CH3CH2C adsorbed on Si/Ti-terminated C54-TiSi2(131) (axes a < b < c) / r²SCAN+rVV10//rev-vdW-DF2 (remark: the same calculation in rev-vdW-DF2 missed its lab check) / formation energy (against CH4(g) and H2(g)) 1.95 eV
(101) face of alpha-cristobalite SiO$_2$ carrying 4.9 hydroxyls per square nanometre as single silanols, C atom (in a molecule with no bond to the surface; bonded to 3 H and C; one of 3 alike) of intact adsorbed NEt3, coverage 0.61 per nm² / HSE06 ΔSCF on r²SCAN+rVV10 geometries (remark: its lab check passed, but had no case like this) / core-level C 1s binding energy (from the vacuum level of the adsorbate-free surface, calibrated to one measured line) 290.40 eV
hydroxylated monoclinic ZrO2(-111), with 4.5 bridging OH per nm², reaction [C4H10O3P]H* + MoO2Cl2 → [C4H10O3P]MoOCl2(OH)* at a full inhibitor layer of butylphosphonic acid (bound by BuPO3H2 + OH* → PC4H10O3* + H2O; 4.5 per nm²), less one molecule per cell,, 1.33 nm² cell, gas at 10 Pa / transition-state theory on rev-vdW-DF2//r²SCAN+rVV10 (remark: not checked against measurements; an unconfirmed saddle; the reference layer relaxed to a lower form; with estimated vibrations) / log10 of the rate constant of the reaction from the adsorbed state in s⁻¹ (400 °C) 3.9
Lu5Pb3 in P63/mcm, r2SCAN structure / HSE06 / product ρλ of resistivity and mean free path (constant mean free path, along a) 50.2 ×10⁻¹⁶ Ω m² / product ρλ of resistivity and mean free path (constant mean free path, along c) 30.9 ×10⁻¹⁶ Ω m² / product ρλ of resistivity and mean free path (constant mean free path, from the conductivity's mean over directions) 41.6 ×10⁻¹⁶ Ω m²
Ti in P6$_3$/mmc, hexagonal, Ag on Ti's site at the prismatic ⟨a⟩ edge dislocation, Burgers vector 1/3⟨11-20⟩, line along [0001], glide plane (1-100), one defect per 9.2 Å of line / GGA-PBEsol (remark: the same calculation in r2SCAN missed its lab check in other metals) / binding energy to the dislocation (positive if they attract) 0.27 eV
SiH$_3$F* → SiH$_3$* + F* on Ir(111) / optB88-vdW//rev-vdW-DF2 (remark: the same calculation in rev-vdW-DF2 missed its lab check; it probably has a faster way to split; only an estimate, as no saddle converged; a reactant or product has no intact minimum) / energy of the transition state relative to the gas-phase reactant 0.06 eV
the gas-phase dissociative ionization e⁻ + Ru(acac)3 → Ru(acac)2 + acac⁺ (rearranged) + 2 e⁻, acac: acetylacetonato / ωB97M-V//ωB97X-D3(BJ) (remark: not checked against measurements) / thermochemical threshold energy at 0 K 11.47 eV
tetragonal TiPbO$_3$ in P4mm, tetragonal, Mg at an interstitial site ($\mathrm{Mg_{i}}$), with the pure elements as reservoirs / r²SCAN with HSE06 band edges (remark: a lower state may be missing; not checked against measurements) / formation energy with Fermi level in mid gap -1.32 eV / most stable charge with Fermi level in mid gap 2 e
clean MgO(100) surface, surface Mg atom (bonded to 5 O; 2.2 Å below the adsorbate-free surface's top heavy atom) beside intact adsorbed TiCl4, coverage 0.71 per nm² / HSE06 ΔSCF on r²SCAN+rVV10 geometries (remark: its lab check passed, but had no case like this; its calibration, in a metal, may not carry over; a bond of the surface opens) / core-level Mg 2p3/2 binding energy (from the vacuum level of the adsorbate-free surface, calibrated to one measured line) 53.64 eV
reaction VOBr$_3$(g) + e⁻ → VBr$_3$⁺(g) + O⁻(g) + e⁻ / PBE0-D3(BJ)//ωB97X-D3(BJ) (remark: not checked against measurements) / thermochemical threshold energy at 0 K 12.82 eV
gaseous Ga(tBu)2⁻, singlet, anion of: bis(tert-butyl)gallium / ωB97X-D3(BJ) / Hirshfeld charge on the Ga atom -0.09 e / Hirshfeld charge on each tert-butyl ligand -0.45 e
sinoite (Si$_2$N$_2$O), Cu at the Si position (CuSi), charge 0, spin 3/2, about C1 symmetry, nucleus: Cu with 1 O at 1.81 Å and 3 N at 1.87 to 1.89 Å, part of the defect and with the most spin / DD-PBE0 on HSE06 geometries (remark: not checked against measurements) / quadrupole coupling eQVzz/h of ⁶³Cu 56.7 MHz
aqueous [Hg(NH3)5]²⁺, trigonal bipyramidal, singlet / B3LYP-D4/C-PCM with no outer waters / shortest bond length from Hg to ammonia 2.352 Å / longest bond length from Hg to ammonia 2.470 Å
H2O adsorbed on N-terminated ε-TaN(10-11) / detailed balance with unit sticking on optB88-vdW//rev-vdW-DF2 (remark: the same calculation in rev-vdW-DF2 missed its lab check on binding energies) / log10 of the desorption rate constant in s⁻¹ (200 °C) 2.6 / log10 of the desorption rate constant in s⁻¹ (300 °C) 4.8 / log10 of the desorption rate constant in s⁻¹ (400 °C) 6.4
gaseous TaCl, name: tantalum monochloride / ωB97M-V without VV10//ωB97X-D3(BJ) (remark: not checked against measurements; a ground state's spin is unsure) / mean static electronic polarizability 13.2 Å³
interstitial C at the asymmetric 52.2° grain boundary (3 -4 0)/(2 -11 10) (Σ75) in fcc Cu, site ranked 37 of 70 from the most stable by a learned potential, 1.04 solute atoms per nm² / r²SCAN (remark: not checked against measurements; may depend on the cell's size) / segregation energy from its most stable site in bulk Cu (negative if bound) -0.52 eV
gas-phase reaction PH2(OH) → PH2 + OH / a collision-limit estimate on r²SCAN-D4//PBE0-D3(BJ) (remark: not checked against measurements) / log10 of an upper bound on the high-pressure rate constant in s⁻¹ (200 °C) -21.3 / log10 of an upper bound on the high-pressure rate constant in s⁻¹ (300 °C) -14.5 / log10 of an upper bound on the high-pressure rate constant in s⁻¹ (400 °C) -9.7
aqueous equilibrium [AsO2(OH)2]⁻ + C2H2O4 ⇌ [As(C2O4)(OH)4]⁻, ligand, in any protonation state: oxalate / r²SCAN-D4/SMD//B3LYP-D4 with no outer waters (remark: not checked against measurements, and ωB97M-V/SMD's mean absolute error on binding constants is 8.1 log units) / log10 of the equilibrium constant at 25 °C 6.8
gas-phase dissociative electron attachment e⁻ + GaMe2(NHtBu) → GaMe(NHtBu)⁻ + CH3 / ωB97M-V//ωB97X-D3(BJ) (remark: not checked against measurements) / thermochemical threshold energy at 0 K 2.01 eV
N vacancy close to the Si$_3$N$_4$/Al$_{0.25}$Ga$_{0.75}$N interface for the two polar orientations of Al$_{0.25}$Ga$_{0.75}$N, 3.4 Å into the amorphous Si3N4 from interface 1, the metal face, (0001), of Al0.25Ga0.75N against Si3N4, at a site bonded to 3 Si / HSE06 (remark: one site in one model) / net spin moment (charge state -1) 0.00 μB / shortest distance across the vacancy, Si-Si (charge state -1) 2.32 Å
wurtzite AlN, Cr at the Al position (CrAl), charge +1, 2 unpaired electrons / GGA-PBEsol / on-site force constant of Cr (softest direction) 20.0 eV/Å² / on-site force constant of Cr (intermediate direction) 25.3 eV/Å² / on-site force constant of Cr (stiffest direction) 25.3 eV/Å²
wurtzite AlN with Gd on 8.33% of the cation sites, (0001) film at -1% biaxial strain, one quasi-random Al44Gd4N48 cell, uniform polarization reversal through the layered hexagonal structure / LDA (remark: not checked against measurements) / switching barrier 472.1 meV per formula unit / energy of the reversed state relative to the start, with the dopants left in place 0.7 meV per formula unit
isolated neutral Sc–Sb atom pair, lowest electronic state found, spin-unrestricted / scalar-relativistic Hartree-Fock (remark: unlike r2SCAN's) / net number of unpaired spins (0.4 Å apart) 2 / net number of unpaired spins (0.5 Å apart) 4 / net number of unpaired spins (1.6 Å apart) 2 / net number of unpaired spins (1.8 Å apart) 2 / net number of unpaired spins (2 Å apart) 2
tetragonal (P42/nmc) HfO$_2$ co-doped with Gd on 3.12% and Sc on 3.12% of the cation sites, with compensating vacancies on 1.56% of the O sites, stress-free, one quasi-random Hf30GdScO63 cell / r²SCAN (remark: not checked against measurements; the tetragonal cell is distorted, and is tetragonal only on average; 4f levels left out) / calculated band gap (counting any defect levels) 4.8 eV